Calculated properties

Task: estimate the r2SCAN (Freysoldt) result for threefold vacancy beside Ti in HfO2 at Δμ(O) = −4.5 eV.
Answer: optical trap energy of the first electron 2.87 eV and binding energy (BE) 0.436 eV